According to DFT-r2SCAN, orthorhombic Y5RuGe2 [#62] has a shortest Y–Ru bond length of 2.68 Å and a shortest Y–Ge bond length of 3.01 Å.
At the r2SCAN+rVV10 level, CsNaTl2Br8 [I-4] shows a shortest Tl–Br bond length of 2.60 Å, a shortest Na–Br bond length of 3.16 Å and a shortest Cs–Br bond length of 3.46 Å.
At the r2SCAN+rVV10 level, rhombohedral MgSe [#166] shows a shortest Mg–Se bond length of 2.55 Å.
According to r2SCAN+rVV10, monoclinic NaLiIn2I4 [#10] has a shortest Li–I bond length of 3.08 Å, a shortest Na–I bond length of 3.16 Å and a shortest In–I bond length of 3.42 Å.
According to DFT-r2SCAN, cubic Sc2PdGe [#225] has a shortest Sc–Ge bond length of 2.87 Å and a shortest Sc–Pd bond length of 2.87 Å.
According to DFT-r2SCAN, tetragonal Ca3GaSn12 [#123] has a shortest Ga–Sn bond length of 3.29 Å, a nearest-neighbour spacing d(Sn–Sn) of 3.29 Å and a shortest Ca–Sn bond length of 3.33 Å.
According to r2SCAN+rVV10, Ni5SbSe2 [I4/mmm] has a shortest Ni–Se bond length of 2.32 Å, a nearest-neighbour spacing d(Ni–Ni) of 2.58 Å and a shortest Ni–Sb bond length of 2.58 Å.
At the DFT-r2SCAN level, Ba3InAlGe2 [Imm2] shows a shortest Al–Ge bond length of 2.61 Å, a shortest In–Al bond length of 2.68 Å, a shortest In–Ge bond length of 2.73 Å, a shortest Ba–Al bond length of 3.50 Å, a shortest Ba–Ge bond length of 3.52 Å and a shortest Ba–In bond length of 3.58 Å.